First-principles data

the aqueous reaction H3PO4 + V(O)(OH)2(OV(O)(OH)2) → V(O)(OH)2(OP(O)(OH)2) + V(O)(OH)3, undissociated molecules at 1 mol/L in pure water, no explicit solvent | DLPNO-CCSD(T)/CBS//B3LYP-D4 plus ωB97M-V/SMD solvation (remark: checked against only a few measurements; a large T1 diagnostic) | Gibbs energy of reaction at 25 °C 5.7 kJ/mol
AlEt3 adsorbed on bare Ge(100), with buckled dimers (p(2×2)), intact molecule, surface coverage 0.78 nm^-2 | rev-vdW-DF2//r2SCAN+rVV10 (remark: the same calculation in r2SCAN+rVV10 missed its lab check; counts from the monomer, though the vapour can be largely dimers; at best metastable, as a reacted form is lower in r2SCAN+rVV10) | adsorption energy (negative if bound) -1.10 eV
O-site vacancy in a low-density amorphous InGaZnO4 model (4.75 g/cm³), average of (2 In, 1 Ga, 1 Zn)-coordinated O sites | r2SCAN (remark: a learned potential made the glass; not checked against measurements) | energy relative to the average O site (charge +2) 0.02 eV
single gas-phase pair of neutral Ni and Ga atoms, lowest state found, referenced to the free atoms | scalar-relativistic LDA (remark: not checked against measurements) | interaction energy (1.2 Å apart) 31.43 eV | interaction energy (1.3 Å apart) 17.70 eV | interaction energy (1.4 Å apart) 9.280 eV | interaction energy (1.5 Å apart) 4.058 eV | interaction energy (1.6 Å apart) 0.824 eV | interaction energy (1.8 Å apart) -2.305 eV
SH⁻ formation via the gas-phase ion-pair process P(SH) + e → SH⁻ + P⁺ + e | CCSD(T)//ωB97X-D3(BJ) (remark: not checked against measurements; a ground state's spin is unsure) | thermochemical threshold energy at 0 K 10.83 eV
AlCpCl adsorbed on Al-terminated γ-TiAl(110) | r2SCAN+rVV10//rev-vdW-DF2 (remark: the same calculation in rev-vdW-DF2 missed its lab check; some starts fell apart, so it may be short-lived; the slab's lower magnetic state isn't used) | formation energy (against Al(s), CH4(g), HCl(g) and H2(g)) 3.74 eV
a single Cu adatom on one layer of pseudomorphic Cu on Ta(110) | transition-state theory on r2SCAN+rVV10 (remark: not checked against measurements; the search for paths was incomplete; the adatom is metastable, as it's lower once it enters or rearranges the surface; a saddle lies slightly off the traced path; the adatom is partly embedded, or the surface buckles under it; the added element's arrangement is assumed; the prefactor is assumed, and may be tenfold off) | rate per path of hopping in the easiest direction (25 °C) 1e+11 s⁻¹ | rate per path of hopping in the easiest direction (100 °C) 3e+11 s⁻¹
clean (0001) surface of ruthenium, reaction Ru(tmm)(CO)3 → C7H5O3Ru* + H* (by C-H scission; Ru(tmm)(CO)3 = tricarbonyl(trimethylenemethane)ruthenium) at a full inhibitor layer of thiophene (bound by thiophene → C4H4S*; 2.5 per nm²), surface cell area 1.57 nm² | optB88-vdW//r2SCAN+rVV10 (remark: not checked against measurements) | transition-state energy (relative to the separated reactants) 0.42 eV | activation barrier (from the adsorbed state) 1.32 eV | shift of the transition-state energy by the inhibitor (inhibited less uninhibited surface, each at its best site) 3.15 eV | reaction energy (from the separated reactants to the adsorbed products) 0.11 eV
one Xe atom + pristine monolayer graphene (free-standing), at the transition state for permeation | r2SCAN+rVV10 (remark: bonds of the sheet break open) | distance from the sheet's mid-plane 0.46 Å | Bader charge of Xe 0.78 e | shortest distance from the guest Xe to the sheet's C 2.04 Å | widening of the opening (mean in-plane move of the nearest atoms away from the guest) 0.15 Å | largest displacement of an atom of the sheet 2.87 Å | deformation energy of the sheet 16.07 eV
non-crystalline In–Ga–Zn oxide with [In]:[Ga]:[Zn] = 1:4:1, O atom (bonded to 1 In and 2 Ga at 1.85 to 2.22 Å), pristine, quenched model 1 | LAK on r2SCAN geometries (remark: such values missed their lab check; a learned potential made the glass) | quadrupole coupling C_Q of ¹⁷O 4.40 MHz
Ge-substituted tetragonal ZrO2 (P42/nmc) with a dopant cation fraction of 12.5% and dopant clustering on neighboring sites, Zr28Ge4O64 cell at its equilibrium lattice parameters | LDA (remark: the same calculation in r2SCAN+rVV10 missed its lab check) | mean static permittivity (at fixed strain) 34.3 | lowest principal static permittivity (at fixed strain) 20.4 | middle principal static permittivity (at fixed strain) 39.4 | highest principal static permittivity (at fixed strain) 43.0
clean (111) surface of copper, tetrakis(dimethylamido)hafnium adsorbed on a full inhibitor layer of butylamine (bound by BuNH2 → C4H10N* + ½ H2; 6.1 per nm²), less one molecule per cell,, surface cell area 1.48 nm² | optB88-vdW//r2SCAN+rVV10 (remark: not checked against measurements) | molecular adsorption energy (negative if bound) -0.86 eV
Pt at the Cu(111)/bcc Ta(110) coincidence interface, substituting on the most open Cu site, one solute atom per 0.78 nm², matched at 14:10 surface cells, rotated by 10.2°, Ta strained by 3.1% and -2.7% | r2SCAN (remark: not checked against measurements; an idealized interface, with no sites tried inside the Ta) | segregation energy from a substitutional site in bulk Cu (negative if bound) -0.73 eV
non-crystalline In–Ga–Zn oxide with [In]:[Ga]:[Zn] = 1:2:1, In atom (bonded to 5 O at 2.15 to 2.18 Å), pristine, quenched model 4 | HSE06 on r2SCAN geometries (remark: such values missed their lab check, which had only other elements; a learned potential made the glass) | quadrupole coupling C_Q of ¹¹⁵In 251 MHz
gas-phase dissociative ionization e⁻ + MoO2(Me-amd) → MoO(Me-amd)⁺ + O + 2 e⁻, Me-amd: N,N'-dimethylacetamidinato | r2SCAN-D4//ωB97X-D3(BJ) (remark: not checked against measurements) | thermochemical threshold energy at 0 K 13.52 eV
pristine tungsten (100) surface, one impact of a neutral 15 eV He atom, normally incident, aimed 1.81 Å from one top-layer W atom and 1.89 Å from another, substrate temperature 0 K, depths relative to the highest substrate atom, negative above it | r2SCAN molecular dynamics (remark: one trajectory, not a mean) | kinetic energy of the slab (at 16.3 fs) 0.08 eV | kinetic energy of the slab (at 19.9 fs) 0.27 eV | kinetic energy of the slab (at 46.5 fs) 1.18 eV | kinetic energy of the slab (at 56.4 fs) 1.75 eV | kinetic energy of the slab (at 124.6 fs) 2.24 eV | kinetic energy of the slab (at 195.7 fs) 3.81 eV
single gas-phase pair of neutral Na and Lu atoms, lowest unrestricted SCF solution located | scalar-relativistic Hartree-Fock (remark: unlike r2SCAN's) | net number of unpaired spins (0.7 Å apart) 4 | net number of unpaired spins (0.8 Å apart) 4 | net number of unpaired spins (0.9 Å apart) 2 | net number of unpaired spins (1 Å apart) 2 | net number of unpaired spins (1.1 Å apart) 2 | net number of unpaired spins (1.2 Å apart) 2
gas-phase ligand exchange Ru(C2H5)Cp(CO)2 + AlH(CH3)2 → RuHCp(CO)2 + Al(C2H5)(CH3)2 | ωB97M-V//ωB97X-D3(BJ) | Eckart tunneling factor at the highest transition state (100 °C) 1.1 | Eckart tunneling factor at the highest transition state (200 °C) 1.1 | Eckart tunneling factor at the highest transition state (300 °C) 1 | Eckart tunneling factor at the highest transition state (400 °C) 1
MoF5* on tetragonal MoSi2(110) (Mo/Si termination) | RPBE//rev-vdW-DF2 (remark: the same calculation in rev-vdW-DF2 missed its lab check) | adsorption energy (negative if bound) -2.13 eV | formation energy (against Mo(s), HF(g) and H2(g)) -2.80 eV
SnF4(001), reaction Sn* + F* + HI(g) → SnI* + HF(g) at a top Sn atom (originally bonded to 6 F), 1.65 nm² supercell | r2SCAN+rVV10 (remark: not checked against measurements) | reaction energy of the ligand's uptake -0.63 eV
single gas-phase pair of neutral Li and Os atoms, lowest electronic state obtained, classical binary collision, repulsive part of the potential only, energy in the centre-of-mass frame | scalar-relativistic r2SCAN (remark: not checked against measurements) | momentum-transfer cross section (at 100 eV) 2.06 Å² | momentum-transfer cross section (at 300 eV) 1.14 Å² | momentum-transfer cross section (at 1000 eV) 0.523 Å² | momentum-transfer cross section (at 3000 eV) 0.222 Å²
wurtzite-structure AlN with 18.8% cation-site occupancy by zirconium and 6.25% charge-compensating metal-site vacancies, 0 GPa, Al36Zr9N48 quasirandom supercell, single configuration | r2SCAN+rVV10 | volume per cation site 22.30 Å³ | c/a ratio 1.541 | mean internal parameter u 0.4008
gas-phase ion-pair formation e⁻ + ZrMe4 → ZrMe3⁺ + CH3⁻ + e⁻ | B2GP-PLYP-D3(BJ)//ωB97X-D3(BJ) (remark: not checked against measurements) | thermochemical threshold energy at 0 K 9.51 eV
gaseous PtO(OH), name: hydroxooxoplatinum | ωB97X-D3(BJ) | zero-point energy 0.420 eV